Calculated properties

crystal	case	method	remark	result
reaction Mo((CH3)3CN)2Cl2* + O* → Mo(CH3C(CH2)(CH3)N)((CH3)3CN)Cl2* + OH* on Mo(110)	-	rev-vdW-DF2	this method puts whole depositions too far uphill	energy change of the surface reaction, each species adsorbed on its own 0.36 eV
clean β-Si3N4(0001)	reaction HfCl4 → HfCl3* + Cl* (dissociative adsorption), slab model with a 1.50 nm² lateral cell	HSE06-D3(BJ)//r2SCAN+rVV10	not checked against measurements; other bonds change too	reaction energy ΔE, separated reactants → product -6.24 eV
clean ruthenium (0001) surface	reaction Ru(EtCp)2 → C14H17Ru* + H* (by C-H scission; Ru(EtCp)2 = bis(ethylcyclopentadienyl)ruthenium) at a full inhibitor layer of pivalic acid (bound by tBuCOOH → C5H9O2* + ½ H2; 3.8 per nm²), 1.57 nm² of surface per supercell	r2SCAN+rVV10	not checked against measurements; the inhibitors move aside, over an unknown barrier	reaction energy with the products still adsorbed, referenced to the separated reactants -0.14 eV
*Ni(CH2CHCH2)(CH2CHCH) → *Ni(CH2CHCH2) + *CH2CHCH on the Si-terminated (111) facet of NiSi2	-	rev-vdW-DF2	this method puts whole depositions too far uphill	energy change of the surface reaction, each species adsorbed on its own -0.49 eV
*SiCl3CH2CHCH2 → *CH2CHCH2 + *SiCl3 on the Si-terminated (111) facet of CoSi2	-	optB88-vdW//rev-vdW-DF2	not checked against measurements	energy change of the surface reaction, each species adsorbed on its own -0.61 eV
reaction Rh(acac)(cod)* → Rh(acac)* + cod* on Rh(111)	acac: acetylacetonate, cod: 1,5-cyclooctadiene	r2SCAN+rVV10//rev-vdW-DF2	this method puts whole depositions too far uphill; the slab's lower magnetic state isn't used	energy change of the surface reaction, each species adsorbed on its own 0.81 eV
the reaction PH* → H* + P* on Ni-terminated δ-Ni2Si(100) (axes b < a < c)	-	optB88-vdW//rev-vdW-DF2	not checked against measurements; the surface itself rearranges	energy change of the surface reaction, each species adsorbed on its own -0.34 eV
*CHCCHCCH → *CHCCHCC + *H on the Al/Co-terminated CoAl(110) facet	-	rev-vdW-DF2	not checked against measurements	energy change of the surface reaction, each species adsorbed on its own -0.05 eV
bare Ir(111)	reaction MoOCl4 → MoOCl3* + Cl*, 1.02 nm² cell	RPBE//r2SCAN+rVV10	not checked against measurements; other bonds change too	reaction energy with the products still adsorbed, referenced to the separated reactants -0.78 eV
OH-terminated amorphous HfO2 (6.7 OH nm⁻²)	reaction O-[C6H11]* + HfCl4 → O-HfCl3* + [C6H11]Cl at a full inhibitor layer of 3-hexyne (bound by hexyne + H* → C6H11*; 2.5 per nm²), 1.19 nm² of surface per supercell	ωB97M-V//r2SCAN+rVV10	not checked against measurements; one patch of a glass that a learned potential made	reaction energy with the products still adsorbed, referenced to the separated reactants -1.28 eV
clean cobalt (0001) surface	reaction [C6H5N]H* + MoO2Cl2 → [C6H5N]MoO2Cl* + HCl at a full inhibitor layer of aniline (bound by aniline → C6H6N* + ½ H2; 2.0 per nm²), 1.47 nm² of surface per supercell	rev-vdW-DF2//r2SCAN+rVV10	not checked against measurements	reaction energy with the products still adsorbed, referenced to the separated reactants -1.51 eV
reaction of adsorbed NH3 with adsorbed F to give adsorbed NH2 and HF on silicon-terminated IrSi(011) (lattice constants b < a < c)	-	rev-vdW-DF2	not checked against measurements	energy change of the surface reaction, each species adsorbed on its own 1.64 eV
the reaction CHNH2* → CNH2* + H* on Ni/Si-terminated NiSi(111)	-	rev-vdW-DF2	not checked against measurements	energy change of the surface reaction, each species adsorbed on its own 0.32 eV
the reaction W(N(CH3)2)2* → W(N(CH3)2)* + N(CH3)2* on W(110)	-	RPBE//rev-vdW-DF2	this method puts whole depositions too far uphill	energy change of the surface reaction, each species adsorbed on its own 0.90 eV
AlCl* + H* → Al* + HCl* on Al/Ir-terminated IrAl(110)	-	optB88-vdW//rev-vdW-DF2	this method puts whole depositions too far uphill	energy change of the surface reaction, each species adsorbed on its own 2.41 eV
the reaction MoOCl* → MoO* + Cl* on Mo/N-terminated β-Mo2N(001)	-	r2SCAN+rVV10//rev-vdW-DF2	this method puts whole depositions too far uphill	energy change of the surface reaction, each species adsorbed on its own 1.02 eV